Task: estimate the rev-vdW-DF2 result for Ru(cymene)(chd) adsorbed on Ru(0001) precovered with 5.7 NH per nm² (1.59 nm² cell, chd: 1,3-cyclohexadiene, cymene: p-cymene) (remark: this method missed its lab check on clean surfaces; it binds differently on the clean surface).
Answer: change in adsorption energy from the clean surface (positive if weaker) 0.72 eV

Q: What does r2SCAN+rVV10//rev-vdW-DF2 give for MoO2Br2 adsorbed on Mo(110) already carrying 14.3 Zn adatoms per square nanometre (in-plane cell area 1.12 nm²) (remark: the same calculation in rev-vdW-DF2 missed its lab check on clean surfaces; it may split as it lands)?
A: The change in adsorption energy from the clean surface (positive if weaker) is 4.22 eV.

Task: estimate the RPBE//rev-vdW-DF2 result for Rh(CH3C(O)CHC(CH2)O)(acac)2 adsorbed on Rh(111) precovered with 15.9 Si per nm² (1.57 nm² cell, acac: acetylacetonate) (remark: the same calculation in rev-vdW-DF2 missed its lab check on clean surfaces; it binds differently on the clean surface).
Answer: change in adsorption energy from the clean surface (positive if weaker) -0.48 eV